A (101) slab of tetragonal Ga2Te5 (I4/m) (film thickness 15.4 Å) was studied in DFT-PBEsol, where its electron affinity (EA) equals 4.28 eV. Within hybrid DFT (HSE06), a (11-20) slab of trigonal Cd2KRbAs2 (P-3m1) (film thickness 6.8 Å) is found to have an electron affinity (EA) of 3.21 eV. The (11-20) surface of InGa4As3Sb2 (R3m) (8.4 Å film) was studied in hybrid DFT (HSE06), where its electron affinity (EA) equals 3.72 eV. Within r²SCAN+SOC, the (010) surface of Cu2HgSiSeTe3 (Cm) (8.5 Å film) (remark: doubtful: the cells may differ in a second way, such as a distortion that only some of them made, so their differences needn't come from the stated change) is found to have an electron affinity (EA) of 4.23 eV. Within DFT (r2SCAN), a (10-10) slab of hexagonal ZnMgSSe (P63mc) (film thickness 3.5 Å) is found to have an electron affinity (EA) of 2.81 eV. A (100) slab of orthorhombic Hg4MgSeTe4 (Imm2) (film thickness 4.6 Å) was studied in DFT (r2SCAN), where its electron affinity (EA) equals 3.68 eV. Within DFT-PBEsol, a (110) slab of cubic MgBa2SO6 (Fm-3m) (film thickness 11.0 Å) is found to have an electron affinity (EA) of 3.78 eV. Within rVV10, an atomically thin sheet of monoclinic ZrHfS2Se2 (Pm) (number of layers: 2) (remark: doubtful) is found to have an electron affinity (EA) of 5.22 eV. Within r²SCAN+D3(BJ)-ATM, a neutral platinum-site vacancy in a sheet of PtTeCl2 (32 atoms/cell) (remark: doubtful) is found to have an electron affinity (EA) of 5.59 eV. A (001) slab of monoclinic Pb7Se6Te (C2/m) (film thickness 9.6 Å) was studied in DFT (r2SCAN), where its electron affinity (EA) equals 3.40 eV. Within LAK, a (10-10) slab of hexagonal BiSrNa (P-62m) (film thickness 21.6 Å) is found to have an electron affinity (EA) of 2.68 eV. Within HSE12, the (100) surface of Fr2NbSeBr5 (I4mm) (15.1 Å film) is found to have an electron affinity (EA) of 4.18 eV.